Co5Ni7 [#65] by r2SCAN -> longitudinal wave velocity of the polycrystalline aggregate 6.277 km s⁻¹, transverse elastic wave velocity in the polycrystal 3.377 km s⁻¹, elastic-constant Debye temperature TD 511.3 K
LiZrIrSi [#216] by MACE-MPA-0+D3(BJ) (machine-learned potential) -> longitudinal wave velocity of the polycrystalline aggregate 6.215 km s⁻¹, transverse elastic wave velocity in the polycrystal 3.128 km s⁻¹, elastic-constant Debye temperature TD 428.8 K
Hf6InBi [Pm-3], on the lattice of Ti6InBi by PET-MAD-S 1.6 (machine-learned potential) -> longitudinal wave velocity of the polycrystalline aggregate 4.381 km s⁻¹, transverse elastic wave velocity in the polycrystal 2.205 km s⁻¹, elastic-constant Debye temperature TD 279.8 K
Zr12In2BiPb [Fm-3] by PET-MAD-S 1.6 (machine-learned potential) -> longitudinal wave velocity of the polycrystalline aggregate 4.455 km s⁻¹, transverse elastic wave velocity in the polycrystal 2.483 km s⁻¹, elastic-constant Debye temperature TD 290.0 K
TaIr2 [#227], constrained to the TaCo2 lattice by SevenNet-l3i5 (machine-learned potential) -> longitudinal wave velocity of the polycrystalline aggregate 6.014 km s⁻¹, transverse elastic wave velocity in the polycrystal 2.894 km s⁻¹, elastic-constant Debye temperature TD 415.5 K
MgZrCoIn [#216], constrained to the MgZrIrIn lattice by PBEsol -> longitudinal wave velocity of the polycrystalline aggregate 4.515 km s⁻¹, transverse elastic wave velocity in the polycrystal 2.343 km s⁻¹, elastic-constant Debye temperature TD 300.2 K
LuRuZn4 [#216] by HSE06 -> longitudinal wave velocity of the polycrystalline aggregate 4.702 km s⁻¹, transverse elastic wave velocity in the polycrystal 2.709 km s⁻¹, elastic-constant Debye temperature TD 360.9 K
CsRbLaRuO6 [#216] by MACE-MPA-0 (machine-learned potential) -> longitudinal wave velocity of the polycrystalline aggregate 5.105 km s⁻¹, transverse elastic wave velocity in the polycrystal 2.660 km s⁻¹, elastic-constant Debye temperature TD 349.1 K
BaYPd4 [#216] by PET-OMAD-S (machine-learned potential) -> longitudinal wave velocity of the polycrystalline aggregate 3.876 km s⁻¹, transverse elastic wave velocity in the polycrystal 1.717 km s⁻¹, elastic-constant Debye temperature TD 214.8 K
MgCd [R-3m] by LDA -> longitudinal wave velocity of the polycrystalline aggregate 4.034 km s⁻¹, transverse elastic wave velocity in the polycrystal 2.005 km s⁻¹, elastic-constant Debye temperature TD 247.0 K
CoNi7B4 [#35] by r2SCAN -> longitudinal wave velocity of the polycrystalline aggregate 7.173 km s⁻¹, transverse elastic wave velocity in the polycrystal 3.720 km s⁻¹, elastic-constant Debye temperature TD 606.6 K
PtTi [#198] by PET-OMat-S (machine-learned potential) -> longitudinal wave velocity of the polycrystalline aggregate 3.844 km s⁻¹, transverse elastic wave velocity in the polycrystal 1.170 km s⁻¹, elastic-constant Debye temperature TD 156.6 K
MgFe2O4 [#227] by PET-OMat-S (machine-learned potential) (remark: not the ground state) -> longitudinal wave velocity of the polycrystalline aggregate 7.488 km s⁻¹, transverse elastic wave velocity in the polycrystal 3.843 km s⁻¹, elastic-constant Debye temperature TD 573.7 K
LiBaSrO6At [#216] by PET-MAD-S 1.6 (machine-learned potential) -> longitudinal wave velocity of the polycrystalline aggregate 5.145 km s⁻¹, transverse elastic wave velocity in the polycrystal 3.136 km s⁻¹, elastic-constant Debye temperature TD 429.9 K
WNi3 [#223] by PET-OMat-S (machine-learned potential) -> longitudinal wave velocity of the polycrystalline aggregate 4.882 km s⁻¹, transverse elastic wave velocity in the polycrystal 1.787 km s⁻¹, elastic-constant Debye temperature TD 263.3 K
NbCo4Pt [#216] by LDA -> longitudinal wave velocity of the polycrystalline aggregate 5.888 km s⁻¹, transverse elastic wave velocity in the polycrystal 3.099 km s⁻¹, elastic-constant Debye temperature TD 455.1 K
Cd3Y4Fe2 [P2/m], on the lattice of Mg3Y4Fe2 by r2SCAN -> longitudinal wave velocity of the polycrystalline aggregate 3.525 km s⁻¹, transverse elastic wave velocity in the polycrystal 1.962 km s⁻¹, elastic-constant Debye temperature TD 223.2 K
HfRh3B [Pm-3m] by r2SCAN+rVV10 -> longitudinal wave velocity of the polycrystalline aggregate 5.781 km s⁻¹, transverse elastic wave velocity in the polycrystal 3.080 km s⁻¹, elastic-constant Debye temperature TD 428.3 K
Ti3Sn [#221], constrained to the Sc3Sn lattice by PET-OMat-S (machine-learned potential) -> longitudinal wave velocity of the polycrystalline aggregate 3.162 km s⁻¹, transverse elastic wave velocity in the polycrystal 1.909 km s⁻¹, elastic-constant Debye temperature TD 220.9 K
pyrite-type PtP2 by PET-MAD-S 1.6 (machine-learned potential) -> longitudinal wave velocity of the polycrystalline aggregate 5.823 km s⁻¹, transverse elastic wave velocity in the polycrystal 3.496 km s⁻¹, elastic-constant Debye temperature TD 459.9 K
LiVPtHg [#216] by PET-OMat-S+D3(BJ) (machine-learned potential) -> longitudinal wave velocity of the polycrystalline aggregate 3.718 km s⁻¹, transverse elastic wave velocity in the polycrystal 1.357 km s⁻¹, elastic-constant Debye temperature TD 186.8 K
Y4P3Bi [Pm-3m] by vdW-DF2 -> longitudinal wave velocity of the polycrystalline aggregate 5.135 km s⁻¹, transverse elastic wave velocity in the polycrystal 3.079 km s⁻¹, elastic-constant Debye temperature TD 339.1 K
FeCo5 [Cmmm] by r2SCAN -> longitudinal wave velocity of the polycrystalline aggregate 5.981 km s⁻¹, transverse elastic wave velocity in the polycrystal 3.040 km s⁻¹, elastic-constant Debye temperature TD 456.4 K
Ta3CoAu2Zn6 [#65] by PBEsol (remark: not the ground state) -> longitudinal wave velocity of the polycrystalline aggregate 4.280 km s⁻¹, transverse elastic wave velocity in the polycrystal 2.127 km s⁻¹, elastic-constant Debye temperature TD 289.4 K
Li3CdIr4Rh4Al4 [#215] by SevenNet-0 (machine-learned potential) -> longitudinal wave velocity of the polycrystalline aggregate 5.001 km s⁻¹, transverse elastic wave velocity in the polycrystal 2.317 km s⁻¹, elastic-constant Debye temperature TD 324.6 K
MgBe3Se4 [#215] by PET-OMAD-S (machine-learned potential) -> longitudinal wave velocity of the polycrystalline aggregate 5.323 km s⁻¹, transverse elastic wave velocity in the polycrystal 2.952 km s⁻¹, elastic-constant Debye temperature TD 366.5 K
CaLi [#221] by SevenNet-0 (machine-learned potential) -> longitudinal wave velocity of the polycrystalline aggregate 4.318 km s⁻¹, transverse elastic wave velocity in the polycrystal 2.420 km s⁻¹, elastic-constant Debye temperature TD 254.4 K
Pd3Se4 [Fd-3m], on the lattice of Mn3Se4 by PET-OMat-S (machine-learned potential) -> longitudinal wave velocity of the polycrystalline aggregate 3.740 km s⁻¹, transverse elastic wave velocity in the polycrystal 1.710 km s⁻¹, elastic-constant Debye temperature TD 204.1 K
WPt7 [#225] by MACE-MPA-0 (machine-learned potential) -> longitudinal wave velocity of the polycrystalline aggregate 4.319 km s⁻¹, transverse elastic wave velocity in the polycrystal 1.988 km s⁻¹, elastic-constant Debye temperature TD 266.6 K
MgPt2 [Fd-3m] by MACE-MPA-0 (machine-learned potential) -> longitudinal wave velocity of the polycrystalline aggregate 4.068 km s⁻¹, transverse elastic wave velocity in the polycrystal 1.980 km s⁻¹, elastic-constant Debye temperature TD 256.2 K
ScCr2AlO6 [#146] by PBEsol -> longitudinal wave velocity of the polycrystalline aggregate 8.905 km s⁻¹, transverse elastic wave velocity in the polycrystal 4.800 km s⁻¹, elastic-constant Debye temperature TD 746.0 K
Mn5Co6Ge [Immm] by r2SCAN -> longitudinal wave velocity of the polycrystalline aggregate 6.606 km s⁻¹, transverse elastic wave velocity in the polycrystal 3.792 km s⁻¹, elastic-constant Debye temperature TD 556.0 K